Simulation summary

At the HSE03 level, a sheet of AlCuI4 shows a computed minimum direct energy gap of 1.749 eV.
At the DFT-PBE level, orthorhombic GeSiO4 in No. 65 ((001) biaxial strain, ε = +3%) shows a computed minimum direct energy gap of 2.793 eV.